- decomposition of surface-bound CH3C(CH3)N to surface-bound CH3C(CH2)N and hydrogen adatom on Mo(321): r2SCAN+rVV10//rev-vdW-DF2 (remark: not checked against measurements) reaction energy for separately adsorbed reactants and products -0.88 eV
- TiO2:Zn,Ta (rutile, 1 Zn_Ti + 2 Ta_Ti in 8 f.u.), lowest arrangement found, stress-free, space group Imm2, the ideal rutile cell's axes a ≤ b: PBEsol on r2SCAN+rVV10 geometries (remark: this method missed its lab check) aa component of the electronic dielectric tensor 6.65, ε_∞ (E ∥ b) 6.65, high-frequency relative permittivity parallel to the c axis 7.40